First-principles data

At the r2SCAN + one-dimensional multiphonon theory with HSE06 coupling level, the Tc_Al defect in wurtzite AlN (space group P63mc) (spin state with total moment 4 μB for defect charge 0 and 5 μB for defect charge -1, metastable form of the defect at charge 0) (remark: from an extrapolated curve; other routes probably dominate; such values missed their lab check badly, and real capture can be far faster) shows a hole-capture cross section of the -1 charge state at 300 K, direct multiphonon process of 1.4e-24 cm². According to DD-r2SCAN + one-dimensional multiphonon theory with HSE06 coupling, the Cu_i defect in alpha-Al2O3 (space group R-3c) (spin state with total moment 1 μB for defect charge 0 and 0 μB for defect charge -1, metastable form of the defect at charge -1) (remark: one charge is never the lowest (negative U); one vibration describes it poorly; near or past the s-wave limit, so it only shows fast capture; such values missed their lab check badly, and real capture can be far faster) has a direct NMP electron capture cross section, 300 K, charge state 0 of 5.9e-13 cm². At the HISS + one-dimensional multiphonon theory with HSE06 coupling level, the Pb_Zn defect in zinc-blende ZnS (N↑ − N↓ equivalent to 0 μB at q = +2 and 1 μB at q = +1) (remark: other routes probably dominate; such values missed their lab check badly, and real capture can be far faster) shows a hole-capture cross section of the +1 charge state at 300 K, direct multiphonon process of 4.1e-22 cm². According to HSE06 + one-dimensional multiphonon theory, Al on C's site in 4H-SiC (space group P63mc) (on the hexagonal site of C, net spin 1 μB at charge 0 and 0 μB at charge -1, in a metastable form at charge -1) (remark: the same atoms are lower as another defect; from an extrapolated curve; other routes probably dominate; such values missed their lab check badly, and real capture can be far faster) has a hole-capture cross section of the -1 charge state at 300 K, direct multiphonon process of 6.1e-22 cm², a hole-capture cross section of the -1 charge state at 150 K, direct multiphonon process of 6.1e-22 cm², a hole-capture cross section of the -1 charge state at 450 K, direct multiphonon process of 1.3e-21 cm², a hole trapping coefficient at 300 K via direct multiphonon emission, trap charge state -1 prior to capture of 5.6e-15 cm³/s and an activation energy of the hole capture cross section near 300 K for charge state -1 of 0.03 eV. According to HISS + one-dimensional multiphonon theory with HSE06 coupling, Ti on La's site in hexagonal La2O3 (space group P-3m1) (net spin 1 μB at charge +2 and 0 μB at charge +1) (remark: the host also self-traps holes; such values missed their lab check badly, and real capture can be far faster) has a hole-capture cross section of the +1 charge state at 300 K, direct multiphonon process of 9.2e-17 cm². According to HSE06 + one-dimensional multiphonon theory, B on Si's site next to interstitial Si in diamond cubic Si (space group Fd-3m) (net spin 0 μB at charge +1 and 1 μB at charge 0) (remark: one charge is never the lowest (negative U); the carrier changes its orbital on the way; from an extrapolated curve; other routes probably dominate; such values missed their lab check badly, and real capture can be far faster) has a direct NMP electron capture cross section, 300 K, charge state +1 of 8.3e-16 cm², a direct NMP electron capture cross section, 150 K, charge state +1 of 9.7e-18 cm², a direct NMP electron capture cross section, 450 K, charge state +1 of 3.1e-15 cm², a direct multiphonon rate coefficient for electron capture at T = 300 K into the defect with initial charge q = +1 of 1.7e-08 cm³/s and an Ea of the electron capture cross section around 300 K, defect initially in charge state +1 of 0.11 eV. According to HISS + one-dimensional multiphonon theory with HSE06 coupling, the (N_O + Li_i) complex in low quartz (SiO2) (spin state with total moment 1 μB for defect charge -1 and 0 μB for defect charge -2, metastable form of the defect at charge -2) (remark: one charge is never the lowest (negative U); a lower electronic state was found; the pair isn't bound at some charges; the repulsion is overstated; such values missed their lab check badly, and real capture can be far faster) has a direct NMP electron capture cross section, 300 K, charge state -1 of 8.8e-24 cm². At the HSE06 + one-dimensional multiphonon theory level, the (Sn_Hf + Ta_Hf) complex in monoclinic HfO2 (spin state with total moment 0 μB for defect charge -1 and 1 μB for defect charge -2, metastable form of the defect at charge -1) (remark: such values missed their lab check badly, and real capture can be far faster) shows a direct NMP electron capture cross section, 300 K, charge state -1 of 4.8e-16 cm², a direct NMP electron capture cross section, 150 K, charge state -1 of 1.3e-16 cm², a direct NMP electron capture cross section, 450 K, charge state -1 of 7.7e-16 cm², a direct multiphonon rate coefficient for electron capture at T = 300 K into the defect with initial charge q = -1 of 4.5e-09 cm³/s and an Ea of the electron capture cross section around 300 K, defect initially in charge state -1 of 0.04 eV. According to r2SCAN + one-dimensional multiphonon theory with HSE06 coupling, the (C_O + Vac_O) complex in monoclinic Ga2O3 (3-fold Ga-coordinated O site (mean distance 1.91 Å) and 4-fold Ga-coordinated O site (mean distance 2.01 Å), total magnetic moment 0 μB for q = +2 and 1 μB for q = +1, metastable configuration for q = +2) (remark: one charge is never the lowest (negative U); the host also self-traps holes; the repulsion is overstated; such values missed their lab check badly, and real capture can be far faster) has a hole-capture cross section of the +1 charge state at 300 K, direct multiphonon process of 6.7e-22 cm². According to HSE06 + one-dimensional multiphonon theory, the (Sn_In + Vac_In) complex in bixbyite In2O3 (space group Ia-3) (In sites: CN = 6 to O, d_avg = 2.18 Å, and CN = 6 to O, d_avg = 2.19 Å, M = 1 μB (q = +1), 0 μB (q = 0)) (remark: one charge is never the lowest (negative U); a lower electronic state was found; other routes probably dominate; such values missed their lab check badly, and real capture can be far faster) has a direct NMP electron capture cross section, 300 K, charge state +1 of 1.6e-18 cm², a direct NMP electron capture cross section, 150 K, charge state +1 of 5.2e-19 cm², a direct NMP electron capture cross section, 450 K, charge state +1 of 2.6e-18 cm², a direct multiphonon rate coefficient for electron capture at T = 300 K into the defect with initial charge q = +1 of 4e-11 cm³/s and an Ea of the electron capture cross section around 300 K, defect initially in charge state +1 of 0.04 eV. At the r2SCAN + one-dimensional multiphonon theory with HSE06 coupling level, the (Mg_Si + Ti_Si) complex in β-Si3N4 (space group P63/m) (N↑ − N↓ equivalent to 0 μB at q = -2 and 1 μB at q = -3) (remark: the pair isn't bound at some charges; the repulsion is overstated; such values missed their lab check badly, and real capture can be far faster) shows a direct NMP electron capture cross section, 300 K, charge state -2 of 9.1e-20 cm². According to r2SCAN + one-dimensional multiphonon theory with HSE06 coupling, the Hg_Sn defect in rutile SnO2 (N↑ − N↓ equivalent to 1 μB at q = -1 and 0 μB at q = -2) (remark: such values missed their lab check badly, and real capture can be far faster) has a direct NMP electron capture cross section, 300 K, charge state -1 of 1.3e-19 cm². According to r2SCAN + one-dimensional multiphonon theory with HSE06 coupling, the (Si_Ga + Vac_Ga) complex in alpha-GaN (N↑ − N↓ equivalent to 2 μB at q = 0 and 1 μB at q = -1) (remark: the spin is unsure; from an extrapolated curve; such values missed their lab check badly, and real capture can be far faster) has a direct NMP electron capture cross section, 300 K, charge state 0 of 3.4e-24 cm². At the r2SCAN + one-dimensional multiphonon theory with HSE06 coupling level, the Hg_Ti defect in rutile TiO2 (N↑ − N↓ equivalent to 1 μB at q = -1 and 0 μB at q = -2) (remark: one charge is never the lowest (negative U); depends on the cell's size; the host also self-traps holes; other routes probably dominate; such values missed their lab check badly, and real capture can be far faster) shows a hole-capture cross section of the -2 charge state at 300 K, direct multiphonon process of 9.7e-19 cm². According to HSE06 + one-dimensional multiphonon theory, the Ag_Ti defect in tetragonal TiSrO3 (space group I4/mcm) (N↑ − N↓ equivalent to 1 μB at q = 0 and 2 μB at q = -1) (remark: one charge is never the lowest (negative U); the carrier changes its orbital on the way; depends on the cell's size; may include a distortion of the host itself; depends on where the coupling is taken; such values missed their lab check badly, and real capture can be far faster) has a direct NMP electron capture cross section, 300 K, charge state 0 of 1.1e-19 cm², a direct NMP electron capture cross section, 150 K, charge state 0 of 3.5e-20 cm², a direct NMP electron capture cross section, 450 K, charge state 0 of 3.7e-19 cm², a direct multiphonon rate coefficient for electron capture at T = 300 K into the defect with initial charge q = 0 of 1.3e-12 cm³/s and an Ea of the electron capture cross section around 300 K, defect initially in charge state 0 of 0.07 eV. According to HISS + one-dimensional multiphonon theory with HSE06 coupling, the Ir_Zr defect in monoclinic ZrO2 (space group P21/c) (N↑ − N↓ equivalent to 4 μB at q = +3 and 3 μB at q = +2) (remark: the spin is unsure; the host also self-traps holes; the repulsion is overstated; such values missed their lab check badly, and real capture can be far faster) has a hole-capture cross section of the +2 charge state at 300 K, direct multiphonon process of 2.6e-21 cm².